Simulation summary

When Fr3CsCuBr3 (Amm2) is calculated with PBEsol, the average nearest-neighbor distance around Cs (CN = 6) is 3.623 Å.

We ran r2SCAN on an Al substitutional on In in SrPt4In (#216) (substituted fraction x = 1/4) and found that its ΔE_sub is 0.27 eV.

When LaYP2 (#166) is calculated with MS-PBEl (remark: doubtful: it includes the strain energy of another functional's geometry), the heat of formation is -1.68 eV/atom.

We ran PBEsol on a neutral O interstitial defect in ordered ZrTa0.25Nb0.75N2 (#38) (periodic cell with 32 atoms) and found that its mean density of states in a window of roughly ±0.4 eV centred on E_F is 0.341 states/eV per atom.

When N substituting for C (site 5 of 7) in Hf2Ta2V3C7 (R3m) (4.76% N) is calculated with PBEsol, the mean density of states in a window of roughly ±0.4 eV centred on E_F is 0.353 states/eV per atom.

We ran r2SCAN on a La3FeC3(001) slab (#63) (film thickness 10.9 Å) (remark: doubtful) and found that its specific surface energy is 0.93 J/m².

We ran r2SCAN on Nb3CN2 (#71) and found that its mean density of states in a window of roughly ±0.2 eV centred on E_F is 0.342 states/eV per atom.

When a neutral missing As atom (site 8 of 8) in ordered In0.125Ga0.875As (#6) (periodic cell with 32 atoms) is calculated with r2SCAN, the average outward displacement of the defect's nearest neighbors is -0.083 Å and the largest host-atom relaxation distance is 0.461 Å.

We ran r2SCAN on SrCuAuSn2 (#1) and found that its mean density of states in a window of roughly ±0.4 eV centred on E_F is 0.368 states/eV per atom and its excess enthalpy over a mechanical mixture of C2/m SrCu2Sn2 and C2/m SrAu2Sn2 is 1.125 meV atom⁻¹.

When the (001) surface of HfPdAu2 (Pmmn) (20.0 Å film) is calculated with MS0, the vacuum work function is 4.66 eV.

When ordered Ag2Te0.5S2.5 (#87) is calculated with WC, the cell volume per atom is 18.6 Å³/atom.

When the (001) surface of Pd3AuCu (C2/c) (4.5 Å film) is calculated with r2SCAN, the vacuum work function is 5.23 eV.

When an ordered In0.4Al0.6P(100) slab (#5) (film thickness 17.8 Å) is calculated with HSEsol, the theoretical band gap E_g is 1.76 eV.

We ran r2SCAN on a MgNi4P2(11-20) slab (#166) (film thickness 7.5 Å) and found that its theoretical band gap E_g is 0.00 eV.

We ran PBEsol on an O substitutional on C (5-fold site) in Mg2C3 (magnesium sesquicarbide) (#58) (doped with 16.7% oxygen) and found that its theoretical largest spacing between adjacent energy levels near the Fermi level is 0.794 eV and its theoretical energy of the lowest unoccupied state relative to the highest occupied state is 0.794 eV.

When a neutral missing H atom (2-fold site) in Rb2CrH5 (#123) (periodic cell with 32 atoms) is calculated with r2SCAN (remark: not the ground state), the average outward displacement of the defect's nearest neighbors is 0.030 Å and the largest host-atom relaxation distance is 0.057 Å.

When ordered Ag6Si0.5Ge0.5SO8 (#119) is calculated with MACE-MPA-0 (machine-learned potential), the compression modulus is 67 GPa.

We ran PBEsol on a neutral missing I atom (site 2 of 4) in a sheet of ordered Zr0.5Ti0.5I2 (periodic cell with 36 atoms) and found that its EA is 3.79 eV.

We ran PBEsol on a MgY2(110) slab (#123) (film thickness 10.3 Å) and found that its mean density of states in a window of roughly ±0.2 eV centred on E_F is 1.461 states/eV per atom.

We ran rev-vdW-DF2 on a Ti2Ta(10-11) slab (#191) (film thickness 11.3 Å) (remark: doubtful: it includes the strain energy of another functional's geometry) and found that its specific surface energy is 2.28 J/m².

We ran r2SCAN on Ge4Si11C (#8) and found that its mean density of states in a window of roughly ±0.4 eV centred on E_F is 0.041 states/eV per atom.

When BaZn (#194) is calculated with HSE06 (remark: doubtful: it includes the strain energy of another functional's geometry), the heat of formation is -0.18 eV/atom.

When Rb8Na4Bi3As (Imm2) is calculated with LDA (remark: doubtful: it includes the strain energy of another functional's geometry), the heat of formation is -0.41 eV/atom.

When HfTa2Nb5N8 (P1) is calculated with r2SCAN+SOC (remark: doubtful: the average over energy may be far from the value at the Fermi level itself, and can even change the other way), the mean density of states in a window of roughly ±0.4 eV centred on E_F is 0.246 states/eV per atom.